compound; space group; system; method; result; observed
GaCuTiGe(011) surface; Pmmm; -; r²SCAN; surface energy 1.27 J/m²; -
Ru4Ta3Li(314) surface; I4/mmm; -; r²SCAN; surface energy 2.91 J/m²; -
Hf2Sc4C5; P2/m; -; r²SCAN; bulk modulus 151 GPa; -
Ti8ScO6; P-3m1; -; r²SCAN; bulk modulus 193 GPa; -
Os3CoY2Si4; P-4m2; -; r²SCAN; formation energy -0.77 eV per atom; -
Mo3Mg9O16; P2; -; r2SCAN+U; volume 11.1 Å³ per atom; -
Al3Zr4NaC5Sb2; P-6m2; -; r²SCAN; formation energy -0.65 eV per atom; -
Al8Mg4CsP3Te12; I-4; -; r²SCAN; "density 4.00 g/cm³; energy above competing phases 49 meV/atom; cohesive energy 3.40 eV/atom"; -
Pt26La9B10; I4mm; -; r²SCAN; volume 16.7 Å³ per atom; -
CaIr; P63/mmc; -; r²SCAN; bulk modulus 85 GPa; -
Hf5Zr6N15; C2/m; -; r²SCAN; volume 13.5 Å³ per atom; -
Sr2OSe; Pmmn; -; r²SCAN; bulk modulus 56 GPa; -
Zn4TeO7; F-43m; -; r²SCAN; formation energy -1.38 eV per atom; -
Mg2Ti3Pt21Cu2; R-3m; -; r²SCAN; calculated band gap 0.00 eV; -
Y4K3Te8; R-3m; -; r2SCAN+rVV10; magnetic moment 0.00 μB per atom; -
KNa2Cu2AgP2; C2/m; -; r²SCAN; bulk modulus 38 GPa; -
Mo16W3TaN10; Imm2; -; r²SCAN; magnetic moment 0.00 μB per atom; -
Pd3TlO4; Fm-3m; -; r²SCAN; "density 8.77 g/cm³; energy above competing phases -94 meV/atom; cohesive energy 3.95 eV/atom"; density 8.83 g/cm³ (cubic, calculated from lattice constant, X-ray density)
CsRbKSnBS5; P-1; -; r2SCAN+rVV10; bulk modulus 19 GPa; -
KFeGe2SiO8; P-1; -; r2SCAN+U; volume 15.5 Å³ per atom; -
Hf2TeO6; P21; -; r²SCAN; formation energy -2.83 eV per atom; -
Pt3NiW2; C2/m; -; r²SCAN; formation energy -0.16 eV per atom; -
PaInBa2O6; R-3; potassium at the barium position; r2SCAN, against HSE06's band edges; "defect's donor level, below the conduction-band bottom 4.92 eV; dopant acceptor level above the valence-band top 0.28 eV; defect's deepest level, from the nearer band edge 0.28 eV"; -
Cs2C14Te3; P-1; -; r2SCAN+rVV10; volume 20.3 Å³ per atom; -